Task: estimate the r²SCAN result for GaCsH3 (space group C2/m, #12).
Answer: crystal density 3.05 g/cm^3 and cohesive energy of the solid 2.38 eV atom⁻¹

Task: estimate the r²SCAN result for Al15MgCu4Li13Se7S25 (space group P1, #1).
Answer: crystal density 2.72 g/cm^3, energy above the lowest-energy combination of other phases 31 meV/atom and cohesive energy of the solid 4.11 eV atom⁻¹

Q: What does r2SCAN+rVV10 give for Rh4In12H (space group Cmmm) (no spin)?
A: The crystal density is 8.28 g/cm^3, the cohesive energy of the solid is 3.66 eV atom⁻¹ and the density of states at the Fermi level is 0.274 per eV per atom.

Task: estimate the r²SCAN result for Pt2Ni9W (space group C2/m, #12).
Answer: crystal density 12.99 g/cm^3, energy above the lowest-energy combination of other phases 25 meV/atom, cohesive energy of the solid 5.17 eV atom⁻¹ and density of states at the Fermi level 0.92 per eV per atom

Q: What does r²SCAN give for Tl9NaTe6 (space group I4/m, #87)?
A: The crystal density is 8.40 g/cm^3, the energy above the lowest-energy combination of other phases is 16 meV/atom, the cohesive energy of the solid is 2.49 eV atom⁻¹ and the density of states at the Fermi level is 0.40 per eV per atom.

Q: What does r2SCAN+rVV10 give for La9BaAs8SeS (space group Pmmm, #47)?
A: The crystal density is 5.89 g/cm^3, the energy above the lowest-energy combination of other phases is 24 meV/atom, the cohesive energy of the solid is 5.47 eV atom⁻¹ and the density of states at the Fermi level is 0.16 per eV per atom.

Task: estimate the r²SCAN result for WV15Nb15HfO80 (space group Pm, #6).
Answer: crystal density 3.40 g/cm^3, energy above the lowest-energy combination of other phases 16 meV/atom and cohesive energy of the solid 6.34 eV atom⁻¹

Task: estimate the r²SCAN result for Ba4Nb12O19 (space group I4/mmm).
Answer: crystal density 6.85 g/cm^3, energy above the lowest-energy combination of other phases 28 meV/atom, cohesive energy of the solid 6.66 eV atom⁻¹ and density of states at the Fermi level 0.20 per eV per atom

Q: What does r²SCAN give for Cd2AgAs6 (space group I212121, #24)?
A: The crystal density is 5.78 g/cm^3, the energy above the lowest-energy combination of other phases is 79 meV/atom, the cohesive energy of the solid is 2.49 eV atom⁻¹ and the density of states at the Fermi level is 0.44 per eV per atom.

Q: What does r2SCAN+rVV10 give for Ru2BiO6 (space group P-31m, #162)?
A: The crystal density is 7.41 g/cm^3, the energy above the lowest-energy combination of other phases is 40 meV/atom and the cohesive energy of the solid is 4.87 eV atom⁻¹.

Q: What does r²SCAN give for PtNb2Se6 (space group P-3m1, #164)?
A: The crystal density is 6.63 g/cm^3, the energy above the lowest-energy combination of other phases is 23 meV/atom, the cohesive energy of the solid is 4.54 eV atom⁻¹ and the density of states at the Fermi level is 0.29 per eV per atom.

Task: estimate the r²SCAN result for TaSc2C3 (space group P-3m1, #164).
Answer: crystal density 7.06 g/cm^3, energy above the lowest-energy combination of other phases 115 meV/atom, cohesive energy of the solid 7.11 eV atom⁻¹ and density of states at the Fermi level 0.39 per eV per atom

Q: What does r2SCAN+U give for CuLiO2 (space group P21/c, #14)?
A: The crystal density is 4.67 g/cm^3 and the energy above the lowest-energy combination of other phases is 26 meV/atom.

Q: What does r²SCAN give for NaC6 (space group P6/mmm, #191)?
A: The crystal density is 2.17 g/cm^3, the energy above the lowest-energy combination of other phases is 15 meV/atom, the cohesive energy of the solid is 6.67 eV atom⁻¹ and the density of states at the Fermi level is 0.23 per eV per atom.

Q: What does PBEsol give for CsY3Ge5 (space group Cmcm)?
A: The crystal density is 5.37 g/cm^3, the energy above the lowest-energy combination of other phases is 112 meV/atom and the density of states at the Fermi level is 0.46 per eV per atom.

Task: estimate the r²SCAN result for MgKSb (space group P4/nmm, #129).
Answer: crystal density 3.21 g/cm^3, energy above the lowest-energy combination of other phases -125 meV/atom and cohesive energy of the solid 2.45 eV atom⁻¹